First-principles data

r²SCAN gives BaIrPd2In4 [R-3m] a width of hyperbolic range of 0.00 eV and a mean interband ε2 from 800 to 2500 nm of 24.
r2SCAN+rVV10 gives the 119Sn Mössbauer spectrum of Ag4SnSe4 [Cmcm] an isomer shift against CaSnO3 or SnO2 (Sn) of 1.77 mm/s, a quadrupole splitting (Sn) of -0.18 mm/s, a field gradient Vzz (Sn) of 1.96 ×10²¹ V/m² and a field gradient's asymmetry (Sn) of 0.73.
r²SCAN predicts that Ta3Mo [Immm] has a permittivity at 633 nm (ε1) of -1.6 and a permittivity at 633 nm (ε2) of 18.
r²SCAN predicts that Ba2Cu3Si5 [No. 72] has a colour CIELAB (L*) of 76, a colour CIELAB (a*) of -1, a colour CIELAB (b*) of 1 and a colour CIELAB (C*) of 1.